Computed values

1. a-InGaZnO₄ (cooling rate 3 K/ps), O atom (bonded to 1 Ga and 2 Zn at 1.85 to 1.93 Å), defect-free quenched configuration #2: r2SCAN with semicore states (remark: such values missed their lab check; a learned potential made the glass) ¹⁷O quadrupole coupling constant (C_Q) 3.94 MHz